crystal & space group & case & functional & remark & result \\
\hline
NiAg$_{71}$Al$_8$ & Pm, no. 6 & - & DFT-r2SCAN & - & bulk modulus B 106 GPa \\
LiNdCl$_4$ & I4$_1$/a, no. 88 & - & r2SCAN+rVV10 & - & mass per unit volume 3.44 g/cm3; energy relative to the most stable decomposition products 20 meV/atom \\
HfZrPd & P4/nmm, no. 129 & - & DFT-PBEsol & - & volume per atom 19.2 Å³/atom \\
KTaTe2 & P63/mmc & (20-23) surface & r2SCAN+rVV10 & perhaps lowered by a distortion & surface energy γ 0.47 J m⁻² \\